Calculated properties

1. Hg replacing Al at the Σ5 [001](210) symmetrical tilt boundary of fcc Al, mercury at an areal density of one atom per 0.18 nm² of interface, tensile loading normal to the interface at 0 K, transverse lattice held constant, 32-site bicrystal with a minimum width of 4.0 Å and interfaces 15 Å apart, strain based on the impurity-free bicrystal's length: r2SCAN meta-GGA distance between the Al-Al neighbours that the load stretches most (at the highest stress) 3.09 Å, radius of the largest void, to the nearest nucleus (at the highest stress) 2.6 Å, largest lateral slip between neighbouring atoms (at the highest stress) 0.1 Å